First-principles data

Within one-shot HSE06 on r2SCAN+rVV10 orbitals and geometries, a free-standing (111) film of 6 cation layers cut from polar orthorhombic (Pca21) HfO2 (polar axis c, bare) (remark: this method missed its lab check; the k-mesh can miss a band edge) is found to have an ionization energy from the bulk VBM at the positive polar surface of 6.80 eV and an ionization energy (IE) from the bulk VBM at the face with negative polarization charge of 9.51 eV.

a free-standing (001) slab of monoclinic (P21/c) ZrO$_{2}$ with 8 cation layers (relaxed in-plane lattice parameters, as-cut surface areas, clean surfaces) was studied in HSE06 on r2SCAN+rVV10 geometries (remark: this method missed its lab check; the k-mesh can miss a band edge), where its IP (bulk VBM, average of both sides) equals 8.54 eV.